Task: estimate the TASK result for interstitial C near the interface of SiO2 on 4H-SiC(11-20) (0.9 Å into the amorphous SiO2 from interface 1, bonded to 1 C + 2 Si at charge +2, bonded to 1 C + 2 Si at charge -2) (remark: one site in one model; includes a wider rearrangement of the stack; the defect moves or rebonds away from this site; the same calculation in HSE06 missed its lab check).
Answer: transition level above valence band of 4H-SiC (0/-1) 2.05 eV